We ran r2SCAN with half a core hole on the O atom (of those within 4 Å) whose 1s level changes most at an O vacancy (charge +2) in a-InGaZnO$_4$ cooled at a rate of 3 × 10¹² K/s (remark: such values missed their lab check; a learned potential made the glass; some sites aren't minima in HSE06; some sites include a lasting rearrangement of the glass) and found that its O K-edge onset (σ = 0.25 Mb, 1 eV broadening, calibrated to expt. ZnO peak, avg. of 16 sites) is 531.78 eV, its min E$_{onset}$ of the O K edge (16 sites, σ$_{abs}$ = 0.25 Mb, broadening 1 eV, aligned to exp. ZnO peak) is 530.76 eV, its highest site-resolved O K-edge NEXAFS onset (16 sites, threshold of 0.25 Mb, spectra broadened by 1 eV and calibrated to the experimental peak of ZnO) is 532.55 eV, its 1σ scatter of the O K-edge XAS onset over 16 sites is 0.55 eV, its spectral center of mass of the oxygen K-edge XAS within 528–548 eV, after 1 eV broadening and alignment to the measured ZnO peak, mean over 16 sites is 538.69 eV and its O K-edge absorption centroid (528–548 eV, 1 eV broadening, calibrated to the measured ZnO peak, minimum over 16 sites) is 537.91 eV.